Computed values

the reaction NiCp(NO)* → Ni(Cp)* + NO* on Al/Ni-terminated NiAl(110) precovered with 22.4 Ni per nm², 0.94 nm² cell | RPBE//rev-vdW-DF2 (remark: the surface itself rearranges; the layer rearranges into a higher form than its reference, and a lower one may exist) | energy of the transition state relative to the gas-phase reactant -1.77 eV
reaction SiCl4* → SiCl3* + Cl* on Si-terminated IrSi(011) (axes b < a < c) precovered with 7.6 Cl per nm², cell cross-section 1.57 nm^2 | RPBE//rev-vdW-DF2 (remark: the barrier may be too high, as the path starts above the reactants' lowest state; the layer rearranges into a higher form than its reference, and a lower one may exist) | energy of the transition state relative to the gas-phase reactant 4.13 eV | energy of the transition state less that on the clean surface, both relative to the gas 2.74 eV
surface reaction Si2H6* → SiH3SiH2* + H* on the (110) face of CsCl-type RuSi with mixed Ru–Si termination and 3.1 preadsorbed PF3 per nm², cell cross-section 0.97 nm^2 | RPBE//rev-vdW-DF2 | energy of the transition state relative to the gas-phase reactant 0.09 eV | energy of the transition state less that on the clean surface, both relative to the gas 1.29 eV
the reaction WO2* → WO* + O* on Si-terminated tetragonal WSi2(112) precovered with 16.9 Si per nm², 1.24 nm² cell | RPBE//rev-vdW-DF2 (remark: the layer has a lower arrangement that the search missed; the surface itself rearranges; the top lies below the separated reactants or products) | energy of the transition state relative to the gas-phase reactant -3.67 eV | energy of the transition state less that on the clean surface, both relative to the gas -0.14 eV
the reaction Ir(EtCp)(cod)* → Ir(cyclo[C(CHCH3)CHCHCHCH])(cod)* + H* on Ir(111) precovered with 5.6 CO per nm², 1.61 nm² cell, cod: 1,5-cyclooctadiene | rev-vdW-DF2 (remark: this method missed its lab check on clean surfaces' barriers; the barrier may be too high, as the path starts above the reactants' lowest state; any barrier to entering the layer is left out; only an estimate, as no saddle converged) | energy of the transition state relative to the gas-phase reactant -0.36 eV
reaction NiCp(NO)* → Ni(cyclo[CCHCHCHCH])(NO)* + H* on Si-terminated NiSi2(111) precovered with 5.2 I per nm², cell cross-section 1.15 nm^2 | r2SCAN+rVV10//rev-vdW-DF2 (remark: the same calculation in rev-vdW-DF2 missed its lab check on clean surfaces' barriers) | energy of the transition state relative to the gas-phase reactant 0.42 eV
the reaction SiH3N(CH3)2* → SiH2N(CH3)2* + H* on Si-terminated C54-TiSi2(111) precovered with 3.9 (Cp) per nm², 1.82 nm² cell | r2SCAN+rVV10//rev-vdW-DF2 (remark: the same calculation in rev-vdW-DF2 missed its lab check on clean surfaces' barriers; the layer has a lower arrangement that the search missed; getting through the layer probably has a higher barrier) | energy of the transition state relative to the gas-phase reactant 0.08 eV
the reaction Ru(acac)2(CO)2* → Ru(acac)(CO)2* + acac* on Al/Ru-terminated RuAl(110), acac: acetylacetonate | RPBE//rev-vdW-DF2 (remark: DFT didn't follow the whole path) | energy of the transition state relative to the gas-phase reactant 0.79 eV